{"formula": "rhombohedral CsIrSe2", "sg": "R-3m", "case": "fixed CsIrS2 cell", "xc": "DFT-r2SCAN", "static dielectric constant": 11}
{"formula": "ZnCdAt4", "sg": "P2221", "case": "+3.6% shear strain between [010] and [001]", "xc": "DFT (LDA)", "remark": "doubtful: it relaxed to a cell whose proportions differ from the given one's by over 8%", "energy relative to the unstrained cell [meV/atom]": 1.743, "shear stress [GPa]": 0.391}
{"formula": "tetragonal TiCoAl", "sg": "I4mm", "case": "uniaxial ε_[001] = -1.5%, ε⊥ = 0", "xc": "DFT-r2SCAN", "resistivity times mean free path, ρλ (in the basal plane) [10⁻¹⁶ Ω m²]": 12.27, "resistivity times mean free path, ρλ (along c) [10⁻¹⁶ Ω m²]": 14.19}
{"formula": "orthorhombic Ru2RhAl3", "sg": "Cmmm", "xc": "HISS+SOC", "volume [Å³ per atom]": 13}